Computed values

* C on Si's site near the interface of SiO2 on 4H-SiC(1-100), 0.3 Å into the amorphous SiO2 from interface 1, at a site bonded to 1 C + 3 O: HISS (remark: one site in one model; shallow levels aren't counted; includes a wider rearrangement of the stack; involves a charge that breaks a bond of the interface's own) equilibrium charge state for EF = E_VBM of 4H-SiC 0.00 e, lowest-formation-energy charge state at the 4H-SiC conduction band minimum -2 e